Computed values

Mg2MoInO6 (magnesium molybdenum indium oxide) (R3), +2% biaxial strain in the (0001) plane, other dimensions held
functional: r²SCAN
mean distance to the nearest neighbour: 2.014 Å
shortest distance from Mg to its first shell of neighbours: 2.042 Å
longest distance from Mg to its first shell of neighbours: 2.240 Å

YMn2C2 (yttrium manganese carbide) (I4/mmm), on the lattice of YMn2B2
functional: GGA-PBEsol
mean distance to the nearest neighbour: 2.128 Å
mean distance from the C site to its 5 nearest neighbours: 2.128 Å

KLiZn3O4 (potassium lithium zinc oxide) (Cm), +1.5% biaxial strain in the (001) plane, other dimensions held
functional: r²SCAN
mean distance to the nearest neighbour: 2.045 Å
shortest distance from K to its first shell of neighbours: 2.855 Å
longest distance from K to its first shell of neighbours: 3.007 Å

chalcopyrite ZnSiAs2 (I-42d), -3.6% biaxial strain in the (110) plane, other dimensions held
functional: HSE
mean distance to the nearest neighbour: 2.325 Å
shortest distance from Zn to its first shell of neighbours: 2.390 Å
longest distance from Zn to its first shell of neighbours: 2.413 Å